Calculated properties

When KAg$_3$Mn(CN)$_6$ [P312, trigonal] is calculated with r2SCAN, the nitrogen electric field gradient (V$_{zz}$) is -6.94 ×10²¹ V/m², the nitrogen electric field gradient (EFG) asymmetry parameter is 0.03, the modulus of the nitrogen nuclear quadrupole coupling e²Qq/h is 3.43 MHz and the N NQR frequency ν$_{NQR}$ (highest line) is 2.60 MHz.